Simulation summary

Within r2SCAN, SnPbGe₂ (space group Pmc2₁, no. 26) (+1.6% (001) biaxial strain) is found to have a cell volume per atom of 31.1 Å^3/atom. Within PET-MAD-S 1.6 (machine-learned potential), BaSr₂S₃ (space group P-3m1, no. 164) is found to have a cell volume per atom of 29.4 Å^3/atom.